Calculated properties

Ca2Mg2Zn4As2Te3Se2 (space group R3m, rhombohedral) by DD-RSH-CAM with spin-orbit coupling → calculated band gap 1.59 eV
Cs6K6Ge8Ta6Si4O45 (space group C2, monoclinic) by r²SCAN → calculated band gap 4.20 eV